Simulation summary

C on O's site with added F near the interface of amorphous SiO2 on amorphous InGaZnO4 (model 2) (4.0 Å into the amorphous InGaZnO4 from interface 1) was studied in HISS (remark: one site in one model; includes a wider rearrangement of the stack; an unsure charge correction; not checked against measurements), where its energy change on passivation, atoms exchanged with F2 molecules, Fermi level at midgap of amorphous InGaZnO4 (negative if exothermic) equals -3.33 eV and its reaction energy of passivation by HF with release of 1/2 H2, Fermi level at midgap of amorphous InGaZnO4 (negative = exothermic) equals -0.29 eV.